Crystal & System & Functional & Remark & Result \\
\hline
the aqueous cleavage of the Si-N bond of Si(NH2)3-NH2 (a cluster model of silicon nitride) by F⁻ with NH4⁺ & 3 further explicit waters, etchant at 1 mol/L, its parts already together, associative path & r²SCAN-D4/SMD//B3LYP-D4 & this method missed its lab check; the change with temperature is unreliable; ωB97M-V's Si-N barriers are far below those from measured etch rates & base-10 logarithm of the per-bond Eyring rate in s⁻¹ at 80 °C and a pre-associated etchant concentration of 1 mol L⁻¹ 6.0 \\
the aqueous cleavage of the Al-O bond of AlF2(H2O)-OAl(OH)2(H2O) (a cluster model of Al2O3) by water & 3 further explicit waters, in pure water, hydrolysis & PBE0-D3(BJ)/SMD//B3LYP-D4 & this method missed its lab check; the change with temperature is unreliable; the metal has fewer neighbors than in many solids, so may react far more easily than its film; the metal may hold too few waters; ωB97M-V's barriers on metals are below measured ones; forms with a further bridge, which can be much lower, were left out & common logarithm of the transition-state theory (TST) rate per bond per second in pure water at 80 °C 5.7; common logarithm of the transition-state theory (TST) rate per bond per second in pure water at 160 °C 6.9 \\
aqueous etch step in which water, assisted by H3PO4, cleaves the Si-Si bond of the Si cluster model SiH2(SiH3)-SiH3 & microsolvated by 3 additional H2O, c(etchant) = 1 mol/L, direct path without an adduct & r²SCAN-D4/SMD//B3LYP-D4 & this method missed its lab check; the change with temperature is unreliable & per-bond log10 TST rate (rate in s⁻¹) for 1 M etchant at T = 80 °C -9.3; per-bond log10 TST rate (rate in s⁻¹) for 1 M etchant at T = 160 °C -6.9 \\
the aqueous cleavage of the Ge-Ge bond of Ge(GeH3)(OH)2-GeH3 (a cluster model of germanium) by water (helped by H3PO4) & 3 further explicit waters, etchant at 1 mol/L, direct path with no adduct & PBE0-D3(BJ)/SMD//B3LYP-D4 & this method missed its lab check; the change with temperature is unreliable; ωB97M-V's barriers for Ge and SiGe are far above those from measured etch rates & per-bond log10 TST rate (rate in s⁻¹) for 1 M etchant at T = 80 °C -8.4; per-bond log10 TST rate (rate in s⁻¹) for 1 M etchant at T = 160 °C -6.4 \\
breaking of the In-O bond in a cluster model of In2O3, In(OH)2(H2O)-OIn(OH)2(H2O), on reaction with HBr in the aqueous phase & explicit solvation by 3 extra waters, 1 molar etchant in preassociated form, bond from metal to entering group formed first & ωB97M-V/C-PCM//B3LYP-D4 & this method missed its lab check; the change with temperature is unreliable; a structure keeps a stray imaginary mode; the metal has fewer neighbors than in many solids, so may react far more easily than its film; the metal may hold too few waters; ωB97M-V's barriers on metals are below measured ones; forms with a further bridge, which can be much lower, were left out & base-10 logarithm of the per-bond Eyring rate in s⁻¹ at 80 °C and a pre-associated etchant concentration of 1 mol L⁻¹ 7.1 \\
Hf–O bond cleavage in Hf(OH)3-OHf(OH)3 (a cluster model of HfO2) by HF2⁻ in aqueous solution & 1 further explicit water, etchant at 1 mol/L, a path on which the metal first binds the new group & LC-ωPBE-D3(BJ)/SMD//B3LYP-D4 & this method missed its lab check; the change with temperature is unreliable; the metal has fewer neighbors than in many solids, so may react far more easily than its film; the metal may hold too few waters; with so few waters the separated reactants lie too high, so the etchant seems too reactive; ωB97M-V's barriers on metals are below measured ones; forms with a further bridge, which can be much lower, were left out & per-bond log10 TST rate (rate in s⁻¹) for 1 M etchant at T = 80 °C 3.5 \\
the aqueous cleavage of the Ge-Ge bond of GeH(OH)2-GeH3 (a cluster model of germanium) by HF2⁻ & 3 further explicit waters, etchant at 1 mol/L, associative path & ωB97M-V/C-PCM//B3LYP-D4 & this method missed its lab check; the change with temperature is unreliable; ωB97M-V's barriers for Ge and SiGe are far above those from measured etch rates & per-bond log10 TST rate (rate in s⁻¹) for 1 M etchant at T = 80 °C -5.4 \\
HF2⁻ pathway for Si–N cleavage of the SiO_xN_y model cluster Si(OSiH3)2(NH2)-NHSiH3 in water & microsolvated by 3 extra waters, 1 mol/L etchant, associative route & PBE0-D3(BJ)/SMD//B3LYP-D4 & this method missed its lab check; the change with temperature is unreliable; probably overstates the barrier, as another protonated group would leave first; ωB97M-V's Si-N barriers are far below those from measured etch rates & per-bond log10 TST rate (rate in s⁻¹) for 1 M etchant at T = 80 °C 4.7 \\